Calculated properties

Crystal & Symmetry & Case & Theory & Remark & Specific surface energy [J/m²] & measured \\
\hline
CdMg$_{3}$O$_{4}$ & #8 & (010) surface plane, 8.4 Å thick film & GGA-PBE & - & 1.08 & - \\
FeAsS & #14 & (100) surface plane, 15.6 Å thick film & CHGNet 0.3.0 (machine-learned potential) & - & 0.70 & - \\
HfTiC2 & R-3m & (10-10) surface, 4.6 Å film & LDA & doubtful: it includes the strain energy of another functional's geometry & 4.61 & - \\
KF & #225 & (001) surface plane, 8.1 Å thick film & PBE+D3 & - & 0.33 & - \\
FeB-type TiSi & #62 & (100) surface plane, 6.5 Å thick film & GGA-PBEsol & - & 2.57 & - \\
TiO$_{2}$ & #62 & (010) surface plane, 7.5 Å thick film & MACE-MPA-0 (machine-learned potential) & doubtful & 0.41 & TiO2 (rutile, P42/mnm): mean surface energy = 2.2 J/m² (anhydrous surface) \\
WGeSi & #63 & (100) surface plane, 9.2 Å thick film & LDA & doubtful: it includes the strain energy of another functional's geometry & 2.26 & - \\
TaVN$_{2}$ & #44 & (100) surface plane, 7.1 Å thick film & GGA-PBEsol & - & 3.43 & - \\